{"compound": "Ba4CaSnNb2O12", "space_group": "R-3m", "method": "r²SCAN", "ρ_calc [g/cm^3]": 6.19, "decomposition energy (negative if stable) [meV per atom]": -7, "cohesive energy [eV atom⁻¹]": 6.08}
{"compound": "AuI", "space_group": "P4_2/ncm", "method": "r²SCAN", "ρ_calc [g/cm^3]": 7.78, "decomposition energy (negative if stable) [meV per atom]": -31, "cohesive energy [eV atom⁻¹]": 2.43, "observed": "density = 8.25 g/cm³ (tetragonal), cohesive energy = 501 kJ/mol (heats of formation)"}
{"compound": "YTc2", "space_group": "P4_12_12", "method": "r2SCAN, harmonic", "r2SCAN wavenumber of the lowest Γ-point optical phonon (negative when imaginary) [1/cm]": -33, "highest zone-centre mode frequency from r²SCAN, neglecting LO–TO splitting [1/cm]": 264, "lowest wavenumber of the cell-doubling phonons calculated with r2SCAN (negative if imaginary) [1/cm]": 22, "largest imaginary phonon frequency (r2SCAN, given as negative, 0 if none) [1/cm]": -33, "r²SCAN maximum phonon frequency ω_max [1/cm]": 264}
{"compound": "Ge2SiSe3", "space_group": "P2_1/m", "method": "r2SCAN+rVV10", "K0 [GPa]": 29}
{"compound": "ilmenite-type TiSnO3", "space_group": "R-3", "method": "HSE", "Nv*K* for holes (HSE06)": 1.0, "minimum effective mass of holes over all directions at the HSE06 level [m_0]": 0.49, "mh* in the heaviest direction (HSE06) [m_0]": 0.51, "minimum same-k energy spacing between the topmost valence band and the next near the valence band maximum in HSE06 [eV]": 2.65, "assured hole Fermi surface complexity factor (HSE06)": 1.0, "assured hole density-of-states effective mass (HSE06) [m_0]": 0.48}
{"compound": "BaTeO3", "space_group": "R3m", "method": "r²SCAN", "static dielectric constant": 19.1, "observed": "BaTeO3 (phase not stated): static permittivity = 10 (ceramic, microwave frequency)"}
{"compound": "Ge3SiS8", "space_group": "P1", "method": "optB86b-vdW", "calculated VBM–CBM gap [eV]": 1.51}
{"compound": "Sc2CuGa8", "space_group": "P4/mmm", "method": "r²SCAN", "degree of current spin polarization (negative when minority-spin dominated) [%]": 0.00, "smallest principal plasma frequency [eV]": 4.21, "largest plasma energy ħω_p along any direction [eV]": 5.84, "bulk resistivity times mean free path, ρ0λ [10⁻¹⁶ Ω m²]": 13.7, "ρλ figure of merit along the optimum axis [10⁻¹⁶ Ω m²]": 12.0, "ρλ figure of merit along the least favorable axis [10⁻¹⁶ Ω m²]": 19.1}